crystal & symmetry & system & functional & density of states within about 0.4 eV of the Fermi level [states/eV per atom] \\
\hline
Ti2Ni3Si4 & Cmce & - & BEEF-vdW & 0.482 \\
SrLaRu$_{2}$Ge$_{2}$ & P4mm & $\mathrm{Ga_{Ge}}$ (site 1 of 2), 1 in 8 & DFT-PBEsol & 0.647 \\